Computed values

We ran r2SCAN on TaW7 in P4/mmm and found that its adsorption energy of H₂O calculated with the r²SCAN functional is -0.88 eV, its adsorption energy of NH₃ calculated with the r²SCAN functional is -1.24 eV and its adsorption energy of H₂O relative to that of NH₃ at the r²SCAN level is 0.358 eV.